Computed values

Formula; Space group; Theory; D_calc [g cm⁻³]; Mean nearest-neighbour distance [Å]; Unit cell dimension a [Å]; Lattice parameter c [Å]; Average nearest-neighbor distance at the 4-coordinate N site [Å]
rhombohedral Al₂In₃N₂Sb₃; R3m; r²SCAN; 5.411; 2.356; 4.069; 50.84; 2.305